At the r²SCAN level, an O vacancy in amorphous Ga-Zn oxide (Ga:Zn = 5:1) (174-atom sample no. 7, Fermi level at the conduction band minimum, against ½O2) (remark: a learned potential made the glass; not checked against measurements) shows a ΔEf(min) + ΔEm(long-range) for charge state +2 of 4.70 eV.
According to HISS, interstitial H in amorphous Ga-Zn oxide (Ga:Zn = 1:5) (150-atom sample no. 4, Fermi level at the conduction band minimum, against ½H2) (remark: a learned potential made the glass; the activation energy is too high, to judge by measurements) has a ΔEf(min) + ΔEm(long-range) for charge state +1 of 0.68 eV.
At the DD-PBE0 level, V_O in a-In-Zn-O (In:Zn = 5:1) (174-atom sample no. 6, Fermi level at the conduction band minimum, against ½O2) (remark: a learned potential made the glass; not checked against measurements) shows a ΔEf(min) + ΔEm(long-range) for charge state +2 of 3.11 eV.
According to HSE06 (relaxed in HSE06), an O vacancy in amorphous InGaZnO4 (cooled at 270 K/ps) (168-atom sample no. 1, Fermi level at the conduction band minimum, against ½O2) (remark: a learned potential made the glass; not checked against measurements; the highest saddle's energy is only estimated; corrected for the glass's own relaxation) has a ΔEf(min) + ΔEm(long-range) for charge state +2 of 3.94 eV.
At the DD-PBE0 level, an O vacancy in amorphous In-Ga-Zn oxide (In:Ga:Zn = 2:1:2) (161-atom sample no. 7, Fermi level at the conduction band minimum, against ½O2) (remark: a learned potential made the glass; not checked against measurements; the highest saddle's energy is only estimated) shows a ΔEf(min) + ΔEm(long-range) for charge state +2 of 3.83 eV.
At the HISS level, an O vacancy in amorphous In-Ga-Zn oxide (In:Ga:Zn = 4:1:1) (mean over samples, Fermi level at the conduction band minimum, against ½O2) (remark: a learned potential made the glass; not checked against measurements) shows a ΔEf(min) + ΔEm(long-range) for charge state +2 of 3.96 eV.
At the HSE06 level, interstitial H in amorphous Ga-Zn oxide (Ga:Zn = 1:1) (162-atom sample no. 6, Fermi level at the conduction band minimum, against ½H2) (remark: a learned potential made the glass; the activation energy is too high, to judge by measurements) shows a ΔEf(min) + ΔEm(long-range) for charge state +1 of 0.92 eV.
According to HISS, H interstitial in amorphous In-Ga-Zn-O (In:Ga:Zn = 1:4:1) (174-atom sample no. 2, Fermi level at the conduction band minimum, against ½H2) (remark: a learned potential made the glass; the activation energy is too high, to judge by measurements) has a ΔEf(min) + ΔEm(long-range) for charge state +1 of 1.34 eV.